DFT results

Hf3Zr3Al2N2 in Amm2 by DFT-PBE → density of states within about 0.2 eV of the Fermi energy 0.517 states/eV per atom
ZrWGe2Si2 in C2 by rSCAN (remark: doubtful: it includes the strain energy of another functional's geometry) → ΔEf -0.23 eV per atom
Ge3Sb4 in P31c by DFT (LDA) → mean atomic volume 29.8 Å³/atom
HfZr3Se8 in P-43m by TASK (remark: doubtful) → mh* (harmonic average over directions) 0.831 m_0
InSbSeTe2, sheet by DFT-r2SCAN → computed band gap Eg 0.47 eV
Sc2In2AlN5 in R3m by DFT-PBEsol → conduction-band effective mass 0.40 m_0
stage-1 RbC8 by DFT-r2SCAN → longest Rb–X distance (X = first-shell neighbor) 3.186 Å
scheelite LaNbO4, +3% [110]/[001] shear strain by DFT-PBE → E_strain 1.368 meV/atom, shear stress σs 1.007 GPa
AlHf2NbO8 in I-4 by HSE06@PBE → computed band gap Eg 5.01 eV
open-framework Si (Si24) in Cmcm, -1.2% uniaxial deformation along [010] by DFT-PBEsol → mh* (harmonic average over directions) 0.291 m_0 [measured: unstrained Si (Fd-3m): hole mass 0.49 m_e (300 K)]
WCrO6, two-dimensional (2D) nanosheet by DFT-PBEsol (remark: doubtful) → E_vac − E_VBM 7.82 eV
Ti3W3Al2C4 in P3m1 by PET-OMAD-S (machine-learned potential) (remark: without LO-TO splitting) → highest optical phonon frequency at Γ 702 cm^-1